DFT results

Formula  Space group  Case  Method  Result
Pd6AuAl2  Fmmm  -  LDA  density of states within about 0.2 eV of the Fermi energy 0.398 states/eV per atom
Zn2GaGe  Pmma  -  MS-PBEl  density of states within about 0.2 eV of the Fermi energy 0.327 states/eV per atom
Fe  Fm-3m  -  rMS-RPBEl  density of states within about 0.2 eV of the Fermi energy 1.032 states/eV per atom; mean Fermi speed 3.476 10⁵ m/s; degree of spin polarisation around EF -71.30 %
MgCrMn2B4  Pmmm  -  HSE06  density of states within about 0.2 eV of the Fermi energy 0.181 states/eV per atom
Rb2TlAuH6  Fm-3m  -  HSE06  density of states within about 0.2 eV of the Fermi energy 0.148 states/eV per atom
Ta2WMoN4  P3m1  at 4 GPa  TPSS  density of states within about 0.2 eV of the Fermi energy 0.300 states/eV per atom
InP  P63/mmc  -  LDA  density of states within about 0.2 eV of the Fermi energy 0.342 states/eV per atom; mean Fermi speed 7.122 10⁵ m/s
CoPt2Pd3  R32  -  OFR2  density of states within about 0.2 eV of the Fermi energy 1.305 states/eV per atom; degree of spin polarisation around EF -47.39 %; largest local magnetic moment (spin contribution) 2.155 μB